NbP (I4_1md) | DFT (PBE) | ΔH_f: -1.0 eV/atom
In4AsSb2P (Pm), neutral As_Sb (site 2 of 2), 32-atom supercell | r2SCAN meta-GGA | theoretical gap between the highest occupied and lowest unoccupied levels: 0.040 eV
β-Ge3N4(0001) slab, 7.7 Å slab | DFT-LDA | average nearest-neighbor distance: 1.784 Å | height difference between the highest and lowest nuclei in the film: 6.771 Å | shortest interatomic distance d_min: 1.715 Å
LiBeIrCu (F-43m) | SevenNet-l3i5 (machine-learned potential) | lowest zone-centre optic mode frequency (negative when imaginary): 151.0 1/cm
Hf2ZrTiO8 (Pm) | DFT (PBEsol) | unit cell dimension a: 5.323 Å | unit-cell parameter b: 3.393 Å | c-axis length: 7.571 Å
Li9Al4(001) slab (C2/m), 10.3 Å slab | r²SCAN+D3(BJ) (remark: doubtful: it includes the strain energy of another functional's geometry) | specific surface energy: 0.9 J/m^2
HfZrS4 (P2/m) | DFT (PBEsol) (remark: doubtful: it includes the strain energy of another functional's geometry) | ΔH_f: -1.6 eV/atom
Cu2Al3(010) slab (C2/m), 4.4 Å slab | DFT (PBEsol) | electronic density of states near the Fermi level (within about 0.2 eV): 0.409 states/eV per atom
Fe2Co2PtNi (Amm2), (010) surface, 3.6 Å film | DFT (PBEsol) | electronic density of states near the Fermi level (within about 0.2 eV): 1.391 states/eV per atom | spin polarization around the Fermi energy: -69.12 % | largest single-site spin moment (m_max): 2.897 μ_B
K4Na4O2I3Cl (Amm2) | DFT-LDA (remark: doubtful: it includes the strain energy of another functional's geometry) | ΔH_f: -1.5 eV/atom
L12 Cu3Au(111) slab, 6.4 Å slab | optB86b-vdW (remark: doubtful: the k-mesh, or the interpolation on it, may be too coarse) | electronic density of states near the Fermi level (within about 0.2 eV): 0.488 states/eV per atom
LaYO3 (P2_1/m) | PBE0@PBE | theoretical E_gap: 6.6 eV